Mg at the Σ3(110) twist GB in bcc Mo, replacing Mo, 2.37 solute atoms per nm²; LAK + Landauer transport (remark: the same calculation in r2SCAN missed its lab check on pure metals' clean boundaries; the solute hardly binds there; the solute's site lies off the boundary plane; may not be converged); specific resistance added to the clean boundary's: 0.207 fΩ m²; specific resistance: 0.999 fΩ m²; mean electron reflection probability: 52.6 %; Landauer conductance per area: 0.5267 ×10¹⁵ S/m²
fcc Cu Σ7(321)[-111] symmetric tilt GB with Ru solute, replacing Cu, 1.05 solute atoms per nm²; PBEsol + Landauer transport (remark: the same calculation in r2SCAN missed its lab check on pure metals' clean boundaries; what a magnetic solute adds depends strongly on the functional; the functionals differ on the solute's moment; may not be converged; its magnetic state is unsure); specific resistance added to the clean boundary's: 0.172 fΩ m²; specific resistance: 0.327 fΩ m²; mean electron reflection probability: 27.2 %; Landauer conductance per area: 0.8333 ×10¹⁵ S/m²
hcp Ru (11-22)[1-100] symmetrical tilt grain boundary containing Sn, replacing Ru, 1.06 solute atoms per nm²; LAK + Landauer transport (remark: the same calculation in r2SCAN missed its lab check on pure metals' clean boundaries; may not be converged); specific resistance added to the clean boundary's: 0.108 fΩ m²; specific resistance: 0.502 fΩ m²; mean electron reflection probability: 45.8 %; Landauer conductance per area: 0.9132 ×10¹⁵ S/m²
fluorine at a coherent Σ3 (111)[1-10] twin boundary in face-centered cubic iridium, replacing Ir, 1.3 solute atoms per nm²; LAK + Landauer transport (remark: the same calculation in r2SCAN missed its lab check on pure metals' clean boundaries; may not be converged); specific resistance added to the clean boundary's: 0.138 fΩ m²; specific resistance: 0.238 fΩ m²; mean electron reflection probability: 30.7 %; Landauer conductance per area: 1.290 ×10¹⁵ S/m²
S on the Al site at the Σ3 (112)[1-10] symmetric tilt GB in L1_2 Al3Sc, with 0.61 solute atoms per square nanometre; r2SCAN + Landauer transport (remark: this method missed its lab check on pure metals' clean boundaries; may not be converged); specific resistance added to the clean boundary's: 0.030 fΩ m²; specific resistance: 1.81 fΩ m²; mean electron reflection probability: 50.5 %; Landauer conductance per area: 0.2784 ×10¹⁵ S/m²
B at the Σ5 (310)[001] symmetric tilt grain boundary in bcc W, interstitial solute, 3.15×10¹⁴ atoms/cm²; PBEsol + Landauer transport (remark: the same calculation in r2SCAN missed its lab check on pure metals' clean boundaries; the solute changed the boundary's structure; may not be converged); specific resistance added to the clean boundary's: 0.31 fΩ m²; specific resistance: 1.34 fΩ m²; mean electron reflection probability: 56.0 %; Landauer conductance per area: 0.4188 ×10¹⁵ S/m²
S substituting for Al at the Σ5 (310)[001] symmetric tilt grain boundary in θ-CuAl2, with 2.2 solute atoms per square nanometre; PBEsol + Landauer transport (remark: the same calculation in r2SCAN missed its lab check on pure metals' clean boundaries; may include another fault beside the boundary; may not be converged); specific resistance added to the clean boundary's: 0.336 fΩ m²; specific resistance: 0.783 fΩ m²; mean electron reflection probability: 42.8 %; Landauer conductance per area: 0.5465 ×10¹⁵ S/m²
RuAl (CsCl prototype) with Ru replaced by Cu at the Σ5 [001](210) STGB, with 0.84 solute atoms per square nanometre; LAK + Landauer transport (remark: the same calculation in r2SCAN missed its lab check on pure metals' clean boundaries; the solute hardly binds there; the solute's site lies off the boundary plane; may not be converged); specific resistance added to the clean boundary's: 0.15 fΩ m²; specific resistance: 2.10 fΩ m²; mean electron reflection probability: 73.6 %; Landauer conductance per area: 0.3508 ×10¹⁵ S/m²
substitutional W on Si sites at the (113) twin boundary in C54 TiSi2, areal solute density 2.79 atoms/nm², lattice parameters ordered a < b < c; LAK + Landauer transport (remark: the same calculation in r2SCAN missed its lab check on pure metals' clean boundaries; may not be converged); specific resistance added to the clean boundary's: 0.040 fΩ m²; specific resistance: 1.70 fΩ m²; mean electron reflection probability: 50.7 %; Landauer conductance per area: 0.2976 ×10¹⁵ S/m²